DFT results

According to revPBE, elemental silver has a density of states within about 0.4 eV of the Fermi level of 0.278 states/eV per atom. At the DFT-r2SCAN level, tin antimonide in #191 (3 + 3 superlattice) shows a density of states within about 0.4 eV of the Fermi level of 0.513 states/eV per atom.